With r²SCAN+U, we obtain for RbCuFeP2O8 (P2_1/c, No. 14) an electron mass (along b) of 17 m_e.

Calculations on groutite (MnO2H) with r²SCAN+U yield an electron mass (along b) of 0.97 m_e, an electron mass (along c) of 6.5 m_e and an electron mass (along a) of 11 m_e.